| Crystal | Space group | Functional | Nearest neighbours (Si–N) [Å] | Nearest neighbours (Si–O) [Å] | Nearest neighbours (Al–N) [Å] | Nearest neighbours (Al–O) [Å] | Nearest neighbours (Y–N) [Å] |
|---|---|---|---|---|---|---|---|
| Al₆YSi₁₈O₂N₃₀ | P1 | r2SCAN meta-GGA | 1.64 | 1.76 | 1.78 | 1.81 | 2.30 |